First-principles data

Within r2SCAN+rVV10, the (100) surface of Ba5Bi2O2 [C2/m] is found to have a γ_surf of 0.55 J/m².